Computed values

Within optPBE-vdW, MgCu₂GeTe₄ [I4̄2m, tetragonal] (at 4 GPa) (remark: doubtful: the gap is so narrow that the bands may be crossed or inverted) is found to have a calculated lowest direct bandgap of 0.139 eV.
Ca3NAs [P63/mmc] was studied in HSE06, where its calculated lowest direct bandgap equals 1.155 eV.
Within HSE06, TaSbV₂O₁₀ [Amm2, orthorhombic] is found to have a calculated lowest direct bandgap of 3.298 eV.
Within HISS+SOC, orthorhombic tritantalum pentanitride (+2.25% biaxial strain in the (010) plane, other dimensions held) is found to have a calculated lowest direct bandgap of 2.997 eV.